{"formula": "Co2CrTi", "sg": "P4/mmm", "case": "neutral Co vacancy, 32-atom cell, from the pure elements", "xc": "LDA", "remark": "doubtful: it includes the strain energy of another functional's geometry", "ΔE_f [eV]": 2.0}
{"formula": "PtLa4", "sg": "I4/m", "case": "neutral interstitial C atom, 25-atom cell", "xc": "r2SCAN", "maximum atomic displacement in the host lattice [Å]": 0.381}
{"formula": "NbGaSrO5", "sg": "C2/c", "xc": "mBJ", "average electron effective mass [m_e]": 1.25}
{"formula": "Sn2Ti6O", "sg": "P-3m1", "xc": "LDA", "remark": "doubtful: it includes the strain energy of another functional's geometry", "enthalpy of formation [eV per atom]": -1.0}
{"formula": "cubic BaSnO3", "sg": "Pm-3m", "case": "W substituting for Ba, 1 in 7", "xc": "r2SCAN+D3(BJ)", "remark": "doubtful: the moment doesn't fit the electron count, so bands are partly filled on this k-mesh", "total magnetization of the cell [μB]": 3.021, "highest spin moment of any atom [μB]": 1.560}
{"formula": "Ca2NI", "sg": "P63/mmc", "case": "La dopant on a Ca site, 1 in 16", "xc": "AM05", "remark": "doubtful", "total magnetization of the cell [μB]": 0.327, "highest spin moment of any atom [μB]": 0.070}
{"formula": "GaInSe3", "sg": "Cc", "case": "(010)-oriented surface, 17.9 Å film", "xc": "SOGGA", "calculated energy band gap [eV]": 1.1}
{"formula": "CuNb2CS2", "sg": "P3m1", "case": "(11-20)-oriented surface, 10.0 Å film", "xc": "HSE06", "electron work function [eV]": 4.4}
{"formula": "InPO4", "sg": "I-4", "xc": "BEEF-vdW", "remark": "doubtful: it includes the strain energy of another functional's geometry", "enthalpy of formation [eV per atom]": -2.0}
{"formula": "SnAlMn4C2", "sg": "P-6m2", "case": "neutral Al vacancy, 32-atom cell", "xc": "r2SCAN+rVV10", "remark": "not the ground state", "mean density of states in a window of roughly ±0.4 eV centred on E_F [states/eV per atom]": 0.520, "spin polarisation in the vicinity of the Fermi level [%]": -31.92, "highest spin moment of any atom [μB]": 2.725}
{"formula": "Ga3InPAs3", "sg": "Pmm2", "case": "neutral P vacancy, 32-atom cell, from the pure elements", "xc": "SevenNet-0 (machine-learned potential)", "ΔE_f [eV]": 1.9}
{"formula": "Zr3MgN", "sg": "Pmmm", "case": "S dopant on a N site, 1 in 6", "xc": "PBEsol", "mean density of states in a window of roughly ±0.4 eV centred on E_F [states/eV per atom]": 0.681}
{"formula": "Sn2BiSb3Te8", "sg": "Cm", "case": "neutral Te vacancy (site 6 of 8), 42-atom cell, from the pure elements", "xc": "BEEF-vdW", "remark": "doubtful: it includes the strain energy of another functional's geometry", "ΔE_f [eV]": 1.3}
{"formula": "Fr2TaOCl5", "sg": "I4mm", "case": "(100) surface, 14.2 Å film", "xc": "PBEsol", "calculated min. direct gap [eV]": 2.684}
{"formula": "RbLiH2Br2Cl2", "sg": "C2", "xc": "TASK", "direction-averaged hole mass m_h (harmonic mean) [m_e]": 1.890}
{"formula": "TaW3S5Se3", "sg": "Pm", "case": "Mo substituting for W (next to 2 S and 4 Se), 1 in 6", "xc": "rVV10", "substitution energy E_sub [eV]": -0.3}
{"formula": "Sn5GeSi6C4", "sg": "Fmm2", "xc": "r2SCAN", "mean density of states in a window of roughly ±0.4 eV centred on E_F [states/eV per atom]": 0.172, "excess enthalpy over a mechanical mixture of Pmm2 Ge3Si3C2 and Pmm2 Sn3Si3C2 [meV per atom]": 32.08}
{"formula": "SnCu7", "sg": "Fm-3m", "case": "neutral Cu vacancy (next to 10 Cu and 2 Sn), 32-atom cell", "xc": "HSE06", "mean density of states in a window of roughly ±0.4 eV centred on E_F [states/eV per atom]": 0.231}
{"formula": "CrCs4SeS3", "sg": "Cm", "xc": "HSE06", "calculated energy band gap [eV]": 2.2}
{"formula": "MgB2F8", "sg": "C2/m", "xc": "rVV10", "cell volume per atom [Å^3/atom]": 12}
{"formula": "LuYO3", "sg": "R-3", "xc": "HISS", "calculated min. direct gap [eV]": 6.892}
{"formula": "Ti4Nb4Si5Ge3", "sg": "Pm", "xc": "HSE06", "mean density of states in a window of roughly ±0.4 eV centred on E_F [states/eV per atom]": 0.380}
{"formula": "V2AgScO7", "sg": "C2", "case": "W dopant on a vanadium site, 1 in 6", "xc": "r2SCAN", "calculated E_gap (HOMO-LUMO) [eV]": 0.291}
{"formula": "Rb6TeSe5", "sg": "P31m", "xc": "vdW-DF2", "average electron effective mass [m_e]": 0.42}
{"formula": "ordered CdSe0.25Te0.75", "sg": "Amm2", "xc": "r2SCAN", "a [Å]": 4.570, "b-axis lattice constant [Å]": 9.135, "cell length c [Å]": 12.88}
{"formula": "SnNiPtSc", "sg": "F-43m", "xc": "PET-OMat-S (machine-learned potential)", "lowest q = 0 optical phonon frequency ν_opt (minus sign if imaginary) [cm-1]": 35.50}
{"formula": "RhV5Si2", "sg": "P-4m2", "case": "Ru dopant on a Rh site, 1 in 4", "xc": "LAK", "mean density of states in a window of roughly ±0.4 eV centred on E_F [states/eV per atom]": 0.590}
{"formula": "SnCu3", "sg": "P63/mmc", "case": "In dopant on a Cu site, 1 in 18", "xc": "PBEsol", "substitution energy E_sub [eV]": 1.0}
{"formula": "TiSiO4", "sg": "P63mc", "case": "(10-10)-oriented surface, 4.8 Å film", "xc": "HSE06", "calculated energy band gap [eV]": 2.2}
{"formula": "Al3PAs2", "sg": "I-4m2", "case": "neutral interstitial H atom, 30-atom cell", "xc": "PBEsol", "reflectance at 589 nm [%]": 29.42, "RI at 589 nm": 3.367, "imaginary refractive index (589 nm)": 0.105, "RI at 193 nm": 1.141, "imaginary refractive index (193 nm)": 2.663}
{"formula": "Cu4Ag8La", "sg": "C2/m", "case": "Au dopant on an Ag site (14-fold site), 1 in 16", "xc": "rMS-RPBEl", "mean density of states in a window of roughly ±0.4 eV centred on E_F [states/eV per atom]": 0.350}
{"formula": "Cd7MgSe6Te2", "sg": "C2", "case": "As dopant on a Se site (site 2 of 3), 1 in 18", "xc": "OFR2", "remark": "doubtful: it includes the strain energy of another functional's geometry", "substitution energy E_sub [eV]": 2.3}